Q: What does HSE06 give for Cd2Sb2O7 (Fd-3m)?
A: The calculated energy gap is 2.34 eV.

Q: What does HSE06 give for RuPSe (P21/c)?
A: The calculated energy gap is 0.82 eV.